At the r2SCAN level, YGaSn2 [P4/mmm] shows a width of hyperbolic range of 0.00 eV and a mean interband ε2 from 800 to 2500 nm of 67. At the r2SCAN + spin-orbit coupling level, FeRh₆Ru [P4/mmm, tetragonal] shows a magnetic anisotropy constant of 0.43 MJ/m³ and a magnetic anisotropy energy of 0.29 meV per magnetic atom.